Compound, Symmetry, Theory, E_f [eV/atom]
Cs2TiIBr4Cl, I4mm, r²SCAN, -1.86
TaRu2In, Fm-3m, BEEF-vdW, -0.32
Sr2Ca2Mg2Sb2AsP, Cm, r²SCAN, -1.18
Ca3YSc2Pt6, C2, GGA-PBEsol, -0.95